Simulation summary

* amorphous mixed oxide of indium, gallium and zinc in the atomic proportions 1:1:2, O atom (bonded to 1 In and 2 Zn; to 1 In, 1 Ga and 1 Zn without the defect; 2.44 Å from the defect) at an O vacancy holding one H (charge -1; as H on metal; the missing O was bonded to 2 Ga and 1 Zn; nearest metals Ga at 1.6 Å, Zn at 2.0 Å, In at 3.0 Å, Zn at 3.2 Å and Zn at 3.4 Å): r²SCAN (remark: not checked against measurements; a learned potential made the glass; it may ionize in a larger cell; metals trap two of the electrons, and in HSE06 such forms are almost never as stable as charge +1; includes a lasting rearrangement of the glass; without the cell's charged background, about 0.2 eV higher per unit of positive charge; with the core hole its sign may differ) initial-state contribution to the O 1s binding energy shift from the average over O atoms in the defect-free film -0.75 eV, defect-induced initial-state shift in the O 1s binding energy of the same atom -0.45 eV
* am-InGaZnO$_4$, O atom (bonded to 1 In, 1 Ga and 1 Zn; 2.78 Å from the defect) at interstitial H (charge -1; as a hydroxyl; nearest metals Ga at 2.2 Å, Ga at 2.5 Å, Ga at 2.7 Å, Zn at 2.8 Å and In at 3.0 Å): r²SCAN (remark: not checked against measurements; a learned potential made the glass; metals trap two of the electrons, and in HSE06 such forms are almost never as stable as charge +1; includes a lasting rearrangement of the glass; without the cell's charged background, about 0.2 eV higher per unit of positive charge; with the core hole its sign may differ) initial-state contribution to the O 1s binding energy shift from the average over O atoms in the defect-free film -0.92 eV, defect-induced initial-state shift in the O 1s binding energy of the same atom -0.53 eV
* amorphous In-Zn oxide (In:Zn = 1:3), O atom (bonded to 1 In and 3 Zn; 3.30 Å from the defect) at an O vacancy (charge +2; the missing O was bonded to 3 In and 1 Zn; nearest metals Zn at 1.7 Å, In at 2.6 Å, In at 2.7 Å, In at 2.8 Å and Zn at 3.2 Å): r²SCAN (remark: not checked against measurements; a learned potential made the glass; includes a lasting rearrangement of the glass; without the cell's charged background, about 0.2 eV higher per unit of positive charge; with the core hole its sign may differ) initial-state contribution to the O 1s binding energy shift from the average over O atoms in the defect-free film 0.38 eV, defect-induced initial-state shift in the O 1s binding energy of the same atom -0.22 eV
* amorphous In-Ga-Zn oxide (In:Ga:Zn = 1:4:1), O atom (bonded to 1 In, 2 Ga and 1 Zn; 2.47 Å from the defect) at an O vacancy (charge +2; the missing O was bonded to 3 Ga; nearest metals Ga at 1.8 Å, Ga at 2.1 Å, Ga at 2.3 Å, In at 2.8 Å and Ga at 3.3 Å): r²SCAN (remark: not checked against measurements; a learned potential made the glass; includes a lasting rearrangement of the glass; without the cell's charged background, about 0.2 eV higher per unit of positive charge; with the core hole its sign may differ) initial-state contribution to the O 1s binding energy shift from the average over O atoms in the defect-free film 0.64 eV, defect-induced initial-state shift in the O 1s binding energy of the same atom 0.59 eV
* amorphous In-Ga mixed oxide with a molar In-to-Ga ratio of 1:1, O atom (bonded to 3 In and 1 Ga; 3.60 Å from the defect) at interstitial H (charge +1; as a hydroxyl; nearest metals In at 2.7 Å, In at 2.7 Å, Ga at 2.8 Å, In at 2.8 Å and In at 2.9 Å): r²SCAN (remark: not checked against measurements; a learned potential made the glass; includes a lasting rearrangement of the glass; without the cell's charged background, about 0.2 eV higher per unit of positive charge; with the core hole its sign may differ) initial-state contribution to the O 1s binding energy shift from the average over O atoms in the defect-free film 0.55 eV, defect-induced initial-state shift in the O 1s binding energy of the same atom 0.44 eV
* amorphous mixed oxide of indium, gallium and zinc in the atomic proportions 1:3:6, O atom (bonded to 1 Ga and 2 Zn; 3.50 Å from the defect) at interstitial H (charge -1; as a hydroxyl; nearest metals Zn at 2.4 Å, Zn at 2.5 Å, Ga at 2.8 Å, Ga at 2.9 Å and Zn at 2.9 Å): r²SCAN (remark: not checked against measurements; a learned potential made the glass; it may ionize in a larger cell; metals trap two of the electrons, and in HSE06 such forms are almost never as stable as charge +1; without the cell's charged background, about 0.2 eV higher per unit of positive charge; with the core hole its sign may differ) initial-state contribution to the O 1s binding energy shift from the average over O atoms in the defect-free film -0.60 eV, defect-induced initial-state shift in the O 1s binding energy of the same atom -0.35 eV
* amorphous mixed oxide of indium, gallium and zinc in the atomic proportions 1:3:2, O atom (bonded to 1 In, 1 Ga and 1 Zn; 2.78 Å from the defect) at an O vacancy holding two H (charge 0; as two H on metals; the missing O was bonded to 2 Ga and 1 Zn; nearest metals Ga at 1.9 Å, Ga at 2.0 Å, Zn at 2.2 Å, Ga at 3.1 Å and Ga at 3.2 Å): r²SCAN (remark: not checked against measurements; a learned potential made the glass; with the core hole its sign may differ) initial-state contribution to the O 1s binding energy shift from the average over O atoms in the defect-free film -0.87 eV, defect-induced initial-state shift in the O 1s binding energy of the same atom -0.06 eV
* amorphous Ga-Zn mixed oxide with a molar Ga-to-Zn ratio of 1:1, O atom (bonded to 1 Ga and 3 Zn; 3.49 Å from the defect) at an O vacancy holding one H (charge -1; as H on metal; the missing O was bonded to 2 Ga and 2 Zn; nearest metals Zn at 1.9 Å, Ga at 2.1 Å, Ga at 2.1 Å, Zn at 2.2 Å and Zn at 3.2 Å): r²SCAN (remark: not checked against measurements; a learned potential made the glass; metals trap two of the electrons, and in HSE06 such forms are almost never as stable as charge +1; without the cell's charged background, about 0.2 eV higher per unit of positive charge; with the core hole its sign may differ) initial-state contribution to the O 1s binding energy shift from the average over O atoms in the defect-free film 0.30 eV, defect-induced initial-state shift in the O 1s binding energy of the same atom -0.07 eV
* amorphous In-Zn mixed oxide with a molar In-to-Zn ratio of 1:2, O atom (bonded to 3 In and 1 Zn; 3.58 Å from the defect) at interstitial H (charge -1; as a hydroxyl; nearest metals Zn at 2.3 Å, Zn at 2.6 Å, Zn at 2.6 Å, Zn at 2.6 Å and Zn at 2.7 Å): r²SCAN (remark: not checked against measurements; a learned potential made the glass; it may ionize in a larger cell; metals trap two of the electrons, and in HSE06 such forms are almost never as stable as charge +1; without the cell's charged background, about 0.2 eV higher per unit of positive charge; with the core hole its sign may differ) initial-state contribution to the O 1s binding energy shift from the average over O atoms in the defect-free film 0.37 eV, defect-induced initial-state shift in the O 1s binding energy of the same atom 0.26 eV
* amorphous In-Zn mixed oxide with a molar In-to-Zn ratio of 1:1, O atom (bonded to 2 In and 2 Zn; 3.37 Å from the defect) at an O vacancy (charge +2; the missing O was bonded to 2 In and 1 Zn; nearest metals In at 2.0 Å, In at 2.1 Å, Zn at 2.8 Å, Zn at 3.3 Å and Zn at 3.5 Å): r²SCAN (remark: not checked against measurements; a learned potential made the glass; without the cell's charged background, about 0.2 eV higher per unit of positive charge; with the core hole its sign may differ) initial-state contribution to the O 1s binding energy shift from the average over O atoms in the defect-free film -0.25 eV, defect-induced initial-state shift in the O 1s binding energy of the same atom -0.10 eV
* amorphous mixed oxide of indium, gallium and zinc in the atomic proportions 4:2:3, O atom (bonded to 3 In; 3.09 Å from the defect) at interstitial H (charge -1; as H on metal; nearest metals Zn at 1.6 Å, In at 1.9 Å, In at 2.4 Å, In at 3.1 Å and In at 3.2 Å): r²SCAN (remark: not checked against measurements; a learned potential made the glass; usually not the lowest form at this charge; includes a lasting rearrangement of the glass; without the cell's charged background, about 0.2 eV higher per unit of positive charge; with the core hole its sign may differ) initial-state contribution to the O 1s binding energy shift from the average over O atoms in the defect-free film -0.48 eV, defect-induced initial-state shift in the O 1s binding energy of the same atom -0.03 eV
* amorphous mixed oxide of indium, gallium and zinc in the atomic proportions 5:1:6, O atom (neighbours Zn at 2.01 Å (which has 4 O), In at 2.14 Å (5 O), In at 2.23 Å (5 O), In at 2.32 Å (6 O)), defect-free, melt-quenched sample 4: r²SCAN (remark: not checked against measurements; a learned potential made the glass) initial-state contribution to the O 1s binding energy shift from the average over O atoms in the defect-free film -0.12 eV
* amorphous In-Ga mixed oxide with a molar In-to-Ga ratio of 3:1, O atom (bonded to 3 In and 1 Ga; 2.61 Å from the defect) at an O vacancy holding one H (charge -1; as H on metal; the missing O was bonded to 3 In and 1 Ga; nearest metals Ga at 1.3 Å, In at 1.7 Å, In at 2.6 Å, In at 2.6 Å and In at 3.7 Å): r²SCAN (remark: not checked against measurements; a learned potential made the glass; metals trap two of the electrons, and in HSE06 such forms are almost never as stable as charge +1; without the cell's charged background, about 0.2 eV higher per unit of positive charge; with the core hole its sign may differ) initial-state contribution to the O 1s binding energy shift from the average over O atoms in the defect-free film -0.11 eV, defect-induced initial-state shift in the O 1s binding energy of the same atom -0.20 eV
* amorphous In-Ga-Zn oxide (In:Ga:Zn = 1:2:1), O atom (bonded to 2 Ga and 2 Zn; 3.65 Å from the defect) at an O vacancy holding one H (charge -1; as H on metal; the missing O was bonded to 1 In, 2 Ga and 1 Zn; nearest metals Ga at 1.8 Å, In at 2.0 Å, In at 2.2 Å, Zn at 2.5 Å and In at 3.2 Å): r²SCAN (remark: not checked against measurements; a learned potential made the glass; the structure isn't a minimum in HSE06; metals trap two of the electrons, and in HSE06 such forms are almost never as stable as charge +1; without the cell's charged background, about 0.2 eV higher per unit of positive charge; with the core hole its sign may differ) initial-state contribution to the O 1s binding energy shift from the average over O atoms in the defect-free film 0.19 eV, defect-induced initial-state shift in the O 1s binding energy of the same atom -0.32 eV
* amorphous mixed oxide of indium, gallium and zinc in the atomic proportions 3:1:2, O atom (bonded to 1 In and 3 Zn; 3.79 Å from the defect) at an O vacancy holding one H (charge +1; as H on metal; the missing O was bonded to 2 In and 1 Ga; nearest metals In at 2.0 Å, In at 2.4 Å, Ga at 2.4 Å, Ga at 3.2 Å and Zn at 3.5 Å): r²SCAN (remark: not checked against measurements; a learned potential made the glass; without the cell's charged background, about 0.2 eV higher per unit of positive charge; with the core hole its sign may differ) initial-state contribution to the O 1s binding energy shift from the average over O atoms in the defect-free film 0.12 eV, defect-induced initial-state shift in the O 1s binding energy of the same atom 0.14 eV
* amorphous Ga-Zn mixed oxide with a molar Ga-to-Zn ratio of 1:2, O atom (neighbours Zn at 1.94 Å (which has 4 O), Zn at 2.03 Å (4 O), Ga at 2.08 Å (5 O), Zn at 2.17 Å (4 O); 3.08 Å from the defect) at an O vacancy holding one H (charge +1; as H on metal; the missing O was bonded to 2 Ga and 2 Zn; nearest metals Ga at 1.7 Å, Zn at 2.5 Å, Zn at 2.7 Å, Zn at 3.4 Å and Ga at 3.6 Å): r²SCAN (remark: not checked against measurements; a learned potential made the glass; includes a lasting rearrangement of the glass; without the cell's charged background, about 0.2 eV higher per unit of positive charge; with the core hole its sign may differ) initial-state contribution to the O 1s binding energy shift from the average over O atoms in the defect-free film 0.30 eV, defect-induced initial-state shift in the O 1s binding energy of the same atom 0.48 eV